Calculated properties

BaRhH3 (C2221); r2SCAN meta-GGA; electron effective mass m* 0.36 mₑ